{"compound": "amorphous Ga-Zn oxide (Ga:Zn = 1:2)", "system": "O atom (neighbours Ga at 1.85 Å (which has 4 O), Zn at 2.02 Å (4 O), Zn at 2.07 Å (4 O), Zn at 2.15 Å (5 O)), defect-free, quenched sample 3, 1 eV broadening, energy scale calibrated to ZnO's measured peak", "method": "r2SCAN with half a core hole", "remark": "such values missed their lab check; a learned potential made the glass", "E_onset (O K-edge, σ = 0.25 Mb) [eV]": 532.47, "centre of gravity of the oxygen K-edge X-ray absorption spectrum over 528–548 eV [eV]": 538.89, "O K-edge NEXAFS peak position (1st of 2) [eV]": 536.8, "energy position of oxygen K-edge XANES peak 2 of 2 [eV]": 542.8}
{"compound": "amorphous indium gallium oxide with an atomic In:Ga ratio of 1:1", "system": "O atom (neighbours In at 2.06 Å (which has 5 O), In at 2.06 Å (5 O), In at 2.11 Å (6 O); 2.77 Å from the defect) at an O vacancy (charge 0; the missing O was bonded to 3 In and 1 Ga; nearest metals Ga at 1.5 Å, In at 2.0 Å, In at 2.4 Å, In at 2.5 Å and Ga at 3.5 Å), 1 eV broadening, energy scale calibrated to ZnO's measured peak", "method": "r2SCAN with a full core hole", "remark": "such values missed their lab check; a learned potential made the glass", "E_onset (O K-edge, σ = 0.25 Mb) [eV]": 531.38, "centre of gravity of the oxygen K-edge X-ray absorption spectrum over 528–548 eV [eV]": 538.33, "O K-edge NEXAFS peak position (1st of 3) [eV]": 532.6, "energy position of oxygen K-edge XANES peak 2 of 3 [eV]": 535.6, "position of the 3rd of 3 oxygen K-edge X-ray absorption peaks [eV]": 539.3}
{"compound": "low-density non-crystalline InGaZnO4 (mass density 4.75 g/cm³)", "system": "mean spectrum of 8 random O atoms, defect-free, quenched sample 6, 1 eV broadening, energy scale calibrated to ZnO's measured peak", "method": "r2SCAN with a full core hole", "remark": "such values missed their lab check; a learned potential made the glass", "E_onset (O K-edge, σ = 0.25 Mb) [eV]": 531.52, "centre of gravity of the oxygen K-edge X-ray absorption spectrum over 528–548 eV [eV]": 538.44, "O K-edge NEXAFS peak position (1st of 2) [eV]": 533.9, "energy position of oxygen K-edge XANES peak 2 of 2 [eV]": 538.8}
{"compound": "amorphous gallium zinc oxide with an atomic Ga:Zn ratio of 5:1", "system": "O atom (neighbours Ga at 1.84 Å (which has 4 O), Ga at 1.87 Å (4 O), Ga at 1.88 Å (5 O); 1.93 Å from the defect) at an O vacancy (charge +2; the missing O was bonded to 3 Ga; nearest metals Ga at 2.0 Å, Ga at 2.1 Å, Ga at 2.7 Å, Ga at 2.9 Å and Ga at 3.3 Å), 1 eV broadening, energy scale calibrated to ZnO's measured peak", "method": "r2SCAN with half a core hole", "remark": "such values missed their lab check; a learned potential made the glass; includes a lasting rearrangement of the glass", "E_onset (O K-edge, σ = 0.25 Mb) [eV]": 533.30, "centre of gravity of the oxygen K-edge X-ray absorption spectrum over 528–548 eV [eV]": 539.47, "O K-edge NEXAFS peak position (1st of 2) [eV]": 537.6, "energy position of oxygen K-edge XANES peak 2 of 2 [eV]": 539.3}
{"compound": "amorphous indium zinc oxide with an atomic In:Zn ratio of 2:1", "system": "O atom (neighbours Zn at 2.09 Å (which has 5 O), In at 2.13 Å (5 O), In at 2.18 Å (6 O), In at 2.19 Å (6 O)), defect-free, quenched sample 3, rearranged to a lower form, 1 eV broadening, energy scale calibrated to ZnO's measured peak", "method": "LAK with a full core hole on r2SCAN geometries", "remark": "such values missed their lab check; a learned potential made the glass", "E_onset (O K-edge, σ = 0.25 Mb) [eV]": 531.61, "centre of gravity of the oxygen K-edge X-ray absorption spectrum over 528–548 eV [eV]": 538.34, "O K-edge NEXAFS peak position (1st of 3) [eV]": 533.7, "energy position of oxygen K-edge XANES peak 2 of 3 [eV]": 535.8, "position of the 3rd of 3 oxygen K-edge X-ray absorption peaks [eV]": 537.9}
{"compound": "amorphous gallium zinc oxide with an atomic Ga:Zn ratio of 1:1", "system": "O atom (neighbours Ga at 1.94 Å (which has 4 O), Zn at 2.05 Å (4 O), Zn at 2.09 Å (5 O), Zn at 2.10 Å (5 O)), defect-free, quenched sample 1, 1 eV broadening, energy scale calibrated to ZnO's measured peak", "method": "r2SCAN with half a core hole", "remark": "such values missed their lab check; a learned potential made the glass", "E_onset (O K-edge, σ = 0.25 Mb) [eV]": 531.73, "centre of gravity of the oxygen K-edge X-ray absorption spectrum over 528–548 eV [eV]": 538.66, "O K-edge NEXAFS peak position (1st of 4) [eV]": 533.1, "energy position of oxygen K-edge XANES peak 2 of 4 [eV]": 536.9, "position of the 3rd of 4 oxygen K-edge X-ray absorption peaks [eV]": 540.0, "position of the 4th of 4 absorption peaks at the O K edge [eV]": 542.6}
{"compound": "amorphous indium gallium zinc oxide with an atomic ratio of In:Ga:Zn = 3:1:2", "system": "O atom (neighbours Ga at 1.98 Å (which has 4 O), Zn at 2.11 Å (4 O), In at 2.12 Å (5 O), Ga at 2.22 Å (5 O); 2.39 Å from the defect) at an O vacancy (charge 0; the missing O was bonded to 3 In and 1 Ga; nearest metals In at 1.5 Å, Ga at 1.8 Å, In at 2.3 Å, In at 2.4 Å and Zn at 3.0 Å), 1 eV broadening, energy scale calibrated to ZnO's measured peak", "method": "r2SCAN with a full core hole", "remark": "such values missed their lab check; a learned potential made the glass; it may ionize in a larger cell", "E_onset (O K-edge, σ = 0.25 Mb) [eV]": 531.22, "centre of gravity of the oxygen K-edge X-ray absorption spectrum over 528–548 eV [eV]": 538.47, "O K-edge NEXAFS peak position (1st of 3) [eV]": 535.2, "energy position of oxygen K-edge XANES peak 2 of 3 [eV]": 537.8, "position of the 3rd of 3 oxygen K-edge X-ray absorption peaks [eV]": 545.8}
{"compound": "amorphous indium gallium zinc oxide with an atomic ratio of In:Ga:Zn = 2:1:3", "system": "O atom (neighbours Ga at 1.85 Å (which has 4 O), Zn at 1.99 Å (4 O), Zn at 2.05 Å (4 O), Zn at 2.06 Å (4 O)), defect-free, quenched sample 3, 1 eV broadening, energy scale calibrated to ZnO's measured peak", "method": "LAK with a full core hole on r2SCAN geometries", "remark": "such values missed their lab check; a learned potential made the glass", "E_onset (O K-edge, σ = 0.25 Mb) [eV]": 532.74, "centre of gravity of the oxygen K-edge X-ray absorption spectrum over 528–548 eV [eV]": 538.32, "O K-edge NEXAFS peak position (1st of 2) [eV]": 535.6, "energy position of oxygen K-edge XANES peak 2 of 2 [eV]": 537.5}
{"compound": "amorphous indium gallium zinc oxide with an atomic ratio of In:Ga:Zn = 2:1:1", "system": "O atom (neighbours Zn at 1.92 Å (which has 4 O), In at 2.04 Å (5 O), In at 2.07 Å (6 O), Ga at 2.33 Å (5 O)), defect-free, quenched sample 6, 1 eV broadening, energy scale calibrated to ZnO's measured peak", "method": "LAK with a full core hole on r2SCAN geometries", "remark": "such values missed their lab check; a learned potential made the glass", "E_onset (O K-edge, σ = 0.25 Mb) [eV]": 531.90, "centre of gravity of the oxygen K-edge X-ray absorption spectrum over 528–548 eV [eV]": 538.82, "O K-edge NEXAFS peak position (1st of 4) [eV]": 533.7, "energy position of oxygen K-edge XANES peak 2 of 4 [eV]": 535.0, "position of the 3rd of 4 oxygen K-edge X-ray absorption peaks [eV]": 539.9, "position of the 4th of 4 absorption peaks at the O K edge [eV]": 546.6}
{"compound": "amorphous indium gallium oxide with an atomic In:Ga ratio of 3:1", "system": "O atom (neighbours Ga at 1.86 Å (which has 5 O), In at 2.02 Å (4 O), In at 2.20 Å (6 O)), defect-free, quenched sample 7, 1 eV broadening, energy scale calibrated to ZnO's measured peak", "method": "r2SCAN with a full core hole", "remark": "such values missed their lab check; a learned potential made the glass", "E_onset (O K-edge, σ = 0.25 Mb) [eV]": 531.21, "centre of gravity of the oxygen K-edge X-ray absorption spectrum over 528–548 eV [eV]": 538.43, "O K-edge NEXAFS peak position (1st of 3) [eV]": 533.0, "energy position of oxygen K-edge XANES peak 2 of 3 [eV]": 535.8, "position of the 3rd of 3 oxygen K-edge X-ray absorption peaks [eV]": 540.2}
{"compound": "amorphous indium gallium zinc oxide with an atomic ratio of In:Ga:Zn = 1:1:2", "system": "O atom (neighbours Zn at 1.89 Å (which has 4 O), In at 2.12 Å (6 O), In at 2.13 Å (6 O)), defect-free, quenched sample 8, 1 eV broadening, energy scale calibrated to ZnO's measured peak", "method": "LAK with a full core hole on r2SCAN geometries", "remark": "such values missed their lab check; a learned potential made the glass", "E_onset (O K-edge, σ = 0.25 Mb) [eV]": 530.99, "centre of gravity of the oxygen K-edge X-ray absorption spectrum over 528–548 eV [eV]": 538.54, "O K-edge NEXAFS peak position (1st of 4) [eV]": 532.4, "energy position of oxygen K-edge XANES peak 2 of 4 [eV]": 534.7, "position of the 3rd of 4 oxygen K-edge X-ray absorption peaks [eV]": 537.1, "position of the 4th of 4 absorption peaks at the O K edge [eV]": 544.2}
{"compound": "amorphous indium gallium zinc oxide with an atomic ratio of In:Ga:Zn = 3:2:1", "system": "O atom (neighbours Ga at 1.94 Å (which has 4 O), In at 2.13 Å (5 O), In at 2.17 Å (4 O), In at 2.24 Å (6 O)), defect-free, quenched sample 2, 1 eV broadening, energy scale calibrated to ZnO's measured peak", "method": "r2SCAN with half a core hole", "remark": "such values missed their lab check; a learned potential made the glass", "E_onset (O K-edge, σ = 0.25 Mb) [eV]": 532.20, "centre of gravity of the oxygen K-edge X-ray absorption spectrum over 528–548 eV [eV]": 538.64, "O K-edge NEXAFS peak position (1st of 3) [eV]": 533.8, "energy position of oxygen K-edge XANES peak 2 of 3 [eV]": 537.7, "position of the 3rd of 3 oxygen K-edge X-ray absorption peaks [eV]": 544.6}
{"compound": "amorphous indium gallium zinc oxide with an atomic ratio of In:Ga:Zn = 2:3:1", "system": "O atom (neighbours Ga at 1.84 Å (which has 5 O), Ga at 1.84 Å (4 O)), defect-free, quenched sample 7, 1 eV broadening, energy scale calibrated to ZnO's measured peak", "method": "r2SCAN with half a core hole", "remark": "such values missed their lab check; a learned potential made the glass", "E_onset (O K-edge, σ = 0.25 Mb) [eV]": 531.69, "centre of gravity of the oxygen K-edge X-ray absorption spectrum over 528–548 eV [eV]": 538.81, "O K-edge NEXAFS peak position (1st of 4) [eV]": 534.1, "energy position of oxygen K-edge XANES peak 2 of 4 [eV]": 537.8, "position of the 3rd of 4 oxygen K-edge X-ray absorption peaks [eV]": 540.0, "position of the 4th of 4 absorption peaks at the O K edge [eV]": 545.6}
{"compound": "amorphous indium gallium zinc oxide with an atomic ratio of In:Ga:Zn = 1:4:1", "system": "O atom (of a hydroxyl; neighbours Ga at 1.94 Å (which has 4 O), Zn at 2.04 Å (4 O); H at 0.970 Å; 0.97 Å from the defect) at interstitial H (charge +1; as a hydroxyl; nearest metals Ga at 2.5 Å, Zn at 2.5 Å, In at 3.0 Å, Ga at 3.4 Å and In at 3.4 Å), 1 eV broadening, energy scale calibrated to ZnO's measured peak", "method": "r2SCAN with half a core hole", "remark": "such values missed their lab check; a learned potential made the glass", "E_onset (O K-edge, σ = 0.25 Mb) [eV]": 534.08, "centre of gravity of the oxygen K-edge X-ray absorption spectrum over 528–548 eV [eV]": 540.07, "O K-edge NEXAFS peak position (1st of 2) [eV]": 537.6, "energy position of oxygen K-edge XANES peak 2 of 2 [eV]": 539.9}
{"compound": "amorphous indium gallium zinc oxide with an atomic ratio of In:Ga:Zn = 1:3:2", "system": "O atom (neighbours Ga at 1.88 Å (which has 4 O), Ga at 2.00 Å (4 O), Zn at 2.12 Å (5 O), In at 2.29 Å (5 O)), defect-free, quenched sample 6, 1 eV broadening, energy scale calibrated to ZnO's measured peak", "method": "LAK with a full core hole on r2SCAN geometries", "remark": "such values missed their lab check; a learned potential made the glass", "E_onset (O K-edge, σ = 0.25 Mb) [eV]": 532.49, "centre of gravity of the oxygen K-edge X-ray absorption spectrum over 528–548 eV [eV]": 538.32, "O K-edge NEXAFS peak position (1st of 3) [eV]": 534.1, "energy position of oxygen K-edge XANES peak 2 of 3 [eV]": 535.5, "position of the 3rd of 3 oxygen K-edge X-ray absorption peaks [eV]": 539.0}
{"compound": "amorphous In-Ga oxide (In:Ga = 1:5)", "system": "O atom (neighbours Ga at 1.86 Å (which has 4 O), Ga at 1.88 Å (5 O), Ga at 2.10 Å (5 O)), defect-free, quenched sample 2, 1 eV broadening, energy scale calibrated to ZnO's measured peak", "method": "r2SCAN with a full core hole", "remark": "such values missed their lab check; a learned potential made the glass", "E_onset (O K-edge, σ = 0.25 Mb) [eV]": 532.46, "centre of gravity of the oxygen K-edge X-ray absorption spectrum over 528–548 eV [eV]": 538.99, "O K-edge NEXAFS peak position (1st of 3) [eV]": 534.5, "energy position of oxygen K-edge XANES peak 2 of 3 [eV]": 538.5, "position of the 3rd of 3 oxygen K-edge X-ray absorption peaks [eV]": 546.3}